## C$_{14}$H$_{14}$N$_4$O$_6$ (#2)
r2SCAN+D3(BJ) results
remark: without LO-TO splitting
highest-frequency Γ mode without LO–TO splitting: 3455 cm-1

## SnPtRhSc (#119)
PET-OMAD-S (machine-learned potential) results
remark: without LO-TO splitting
highest-frequency Γ mode without LO–TO splitting: 257 cm-1

## Al$_2$W$_2$Ti (#127)
DFT (PBEsol) results
remark: without LO-TO splitting
highest-frequency Γ mode without LO–TO splitting: 516 cm-1

## PdIr$_3$La$_2$Si$_4$ (#115)
DFT (PBEsol) results
remark: without LO-TO splitting
highest-frequency Γ mode without LO–TO splitting: 362 cm-1

## GeTe5 (Cmcm)
rVV10 results
remark: without LO-TO splitting
highest-frequency Γ mode without LO–TO splitting: 143 cm-1

## NbNi4Al (F-43m)
PET-OMat-S (machine-learned potential) results
remark: without LO-TO splitting
highest-frequency Γ mode without LO–TO splitting: 417 cm-1

## C$_6$H$_4$BCl$_3$N$_2$Se (#12), under 3 GPa pressure
rVV10 results
remark: without LO-TO splitting
highest-frequency Γ mode without LO–TO splitting: 3190 cm-1

## AlZnCuSe$_3$ (#8)
MACE-MPA-0 (machine-learned potential) results
remark: without LO-TO splitting
highest-frequency Γ mode without LO–TO splitting: 375 cm-1